| formula | system | theory | remark | result |
|---|---|---|---|---|
| the reaction HF* → F* + H* on Ir(111) precovered with 7.8 F per nm² | 1.03 nm² cell | harmonic transition-state theory on optB88-vdW//rev-vdW-DF2 | the same calculation in rev-vdW-DF2 missed its lab check on clean surfaces' barriers; only an estimate, as no saddle converged; may be too fast, as any rise to the separated fragments isn't counted; a reactant or product has no intact minimum | log10 k<sub>b</sub> (s⁻¹ per site, unit coverages) at 300 °C 8.0 |
| amorphous In-Ga-Zn oxide (In:Ga:Zn = 2:1:1) | O atom (neighbours Ga at 1.87 Å (which has 5 O), Ga at 1.89 Å (4 O), In at 2.12 Å (5 O)), defect-free, quenched sample 2, 1 eV broadening, energy scale calibrated to ZnO's measured peak | r2SCAN with half a core hole | not checked against measurements; a learned potential made the glass | O K-edge XANES peak cross-section (only peak) 1.24 Mb |